{"compound": "ordered InSe0.125S0.875", "space_group": "Pm, no. 6", "system": "substitutional P on the S site (P(S)) (site 1 of 7), 1 in 14", "method": "DFT-HSE06", "calculated largest energy gap near the Fermi level [eV]": 1.481, "calculated highest occupied to lowest unoccupied eigenvalue gap [eV]": 0.000}